DSH run on CdTe (space group #164) (remark: doubtful: the step to a band edge, which was taken from another method's bands, may not hold here) finished: calculated direct gap E_g,dir = 1.742 eV; vs experimental value: CdTe (cubic, F-43m): band gap = 1.45 eV
MACE-MPA-0 (machine-learned potential) run on MoRh2Pt (space group #25), +1.5% [010] uniaxial strain finished: E_strain = 3.459 meV/atom, uniaxial stress (tension positive) = 5.002 GPa